Computed values

With rev-vdW-DF2, we obtain for an adlayer of atomic Ni on Ni/Si-terminated NiSi(010) (axes b < a < c) (cell cross-section 1.16 nm^2) (remark: not checked against measurements; the surface itself rearranges) a mean formation energy per adsorbate (3.5 per nm², against Ni(s)) of -0.46 eV and a mean formation energy per adsorbate (6.9 per nm², against Ni(s)) of -0.34 eV.

With optB88-vdW//rev-vdW-DF2, we obtain for an Al/Cu-terminated η2-CuAl(001) slab (axes b < c < a) with adsorbed CH (cell cross-section 1.23 nm^2) (remark: not checked against measurements) a mean formation energy per adsorbate (0.8 per nm², against CH4(g) and H2(g)) of 1.30 eV and a mean formation energy per adsorbate (4.1 per nm², against CH4(g) and H2(g)) of 1.36 eV.

Calculations on the (0001) facet of Ti5Si3, Si/Ti-terminated, with adsorbed SiF (cell cross-section 1.44 nm^2) with RPBE//rev-vdW-DF2 (remark: not checked against measurements) yield a mean formation energy per adsorbate (9.7 per nm², against HF(g), SiH4(g) and H2(g)) of -1.02 eV, a mean formation energy per adsorbate (12.5 per nm², against HF(g), SiH4(g) and H2(g)) of -0.86 eV, a mean formation energy per adsorbate (13.2 per nm², against HF(g), SiH4(g) and H2(g)) of -0.80 eV and a mean formation energy per adsorbate (14.6 per nm², against HF(g), SiH4(g) and H2(g)) of -0.70 eV.

Calculations on an adlayer of atomic Cl on Al-terminated Ni2Al3(10-11) (1.21 nm² cell) with optB88-vdW//rev-vdW-DF2 (remark: not checked against measurements) yield a mean formation energy per adsorbate (0.8 per nm², against Cl2(g)) of -2.98 eV, a mean formation energy per adsorbate (4.1 per nm², against Cl2(g)) of -2.85 eV, a mean formation energy per adsorbate (5.8 per nm², against Cl2(g)) of -2.70 eV, a mean formation energy per adsorbate (8.3 per nm², against Cl2(g)) of -2.54 eV, a mean formation energy per adsorbate (9.9 per nm², against Cl2(g)) of -2.43 eV and a mean formation energy per adsorbate (10.8 per nm², against Cl2(g)) of -2.32 eV.

With r2SCAN+rVV10//rev-vdW-DF2, we obtain for adsorbed layer of Si atoms on Ir(100) (cell cross-section 1.19 nm^2) a mean formation energy per adsorbate (0.8 per nm², against SiH4(g) and H2(g)) of -2.67 eV, a mean formation energy per adsorbate (2.5 per nm², against SiH4(g) and H2(g)) of -2.70 eV, a mean formation energy per adsorbate (5.0 per nm², against SiH4(g) and H2(g)) of -2.58 eV, a mean formation energy per adsorbate (6.7 per nm², against SiH4(g) and H2(g)) of -2.50 eV, a mean formation energy per adsorbate (10.1 per nm², against SiH4(g) and H2(g)) of -1.77 eV and a mean formation energy per adsorbate (16.8 per nm², against SiH4(g) and H2(g)) of -1.17 eV.

Calculations on an adlayer of Al(CH3) on the Al termination of NiAl(100) (cell cross-section 1.0 nm^2) with RPBE//rev-vdW-DF2 (remark: not checked against measurements) yield a mean formation energy per adsorbate (1.0 per nm², against Al(s), CH4(g) and H2(g)) of -0.44 eV, a mean formation energy per adsorbate (2.0 per nm², against Al(s), CH4(g) and H2(g)) of -0.38 eV, a mean formation energy per adsorbate (4.0 per nm², against Al(s), CH4(g) and H2(g)) of -0.22 eV, a mean formation energy per adsorbate (6.0 per nm², against Al(s), CH4(g) and H2(g)) of -0.02 eV, a mean formation energy per adsorbate (7.0 per nm², against Al(s), CH4(g) and H2(g)) of 0.11 eV and a mean formation energy per adsorbate (8.0 per nm², against Al(s), CH4(g) and H2(g)) of 0.26 eV.

Calculations on CH3C* on Al/Cu-terminated θ-CuAl2(101) (cell cross-section 1.41 nm^2) with optB88-vdW//rev-vdW-DF2 (remark: not checked against measurements; the surface itself rearranges; at best metastable in rev-vdW-DF2) yield a mean formation energy per adsorbate (7.1 per nm², against CH4(g) and H2(g)) of 2.25 eV.

Calculations on adsorbed layer of B atoms on Rh(100) (cell cross-section 1.16 nm^2) with rev-vdW-DF2 (remark: the surface itself rearranges; may be far too high, as forms that rebuild the surface were set aside) yield a mean formation energy per adsorbate (23.2 per nm², against BH3(g) and H2(g)) of -1.53 eV.

With RPBE//rev-vdW-DF2, we obtain for an adlayer of MeCp on Al-terminated D023-ZrAl3(110) (1.47 nm² cell) (remark: not checked against measurements) a mean formation energy per adsorbate (0.7 per nm², against CH4(g) and H2(g)) of 6.81 eV, a mean formation energy per adsorbate (1.4 per nm², against CH4(g) and H2(g)) of 6.90 eV, a mean formation energy per adsorbate (2.0 per nm², against CH4(g) and H2(g)) of 6.96 eV, a mean formation energy per adsorbate (2.7 per nm², against CH4(g) and H2(g)) of 7.18 eV, a mean formation energy per adsorbate (4.1 per nm², against CH4(g) and H2(g)) of 7.53 eV and a mean formation energy per adsorbate (4.8 per nm², against CH4(g) and H2(g)) of 8.09 eV.

With r2SCAN+rVV10//rev-vdW-DF2, we obtain for an adlayer of atomic I on Al/Ru-terminated RuAl(110) (1.01 nm² cell) (remark: not checked against measurements; the slab's lower magnetic state isn't used) a mean formation energy per adsorbate (6.9 per nm², against I2(g)) of -2.03 eV, a mean formation energy per adsorbate (7.9 per nm², against I2(g)) of -1.91 eV and a mean formation energy per adsorbate (8.9 per nm², against I2(g)) of -1.56 eV.

Calculations on the (110) facet of CoSi2, Co/Si-terminated, with adsorbed CH3O (cell cross-section 1.21 nm^2) with RPBE//rev-vdW-DF2 (remark: not checked against measurements; the surface itself rearranges; at best metastable in rev-vdW-DF2; may be far too high, as forms that rebuild the surface were set aside) yield a mean formation energy per adsorbate (13.2 per nm², against CH4(g), H2O(g) and H2(g)) of 1.94 eV.